Simulation summary

Mn3 Pd2 [C2/m, monoclinic] was studied in r²SCAN+rVV10, where its largest atomic magnetic moment equals 4.03 μB, its saturation magnetization equals 0.00 T, its absolute spin polarisation at the Fermi level equals 0.00 % and its E(lowest non-FM order) − E(FM) equals -221 meV per magnetic atom.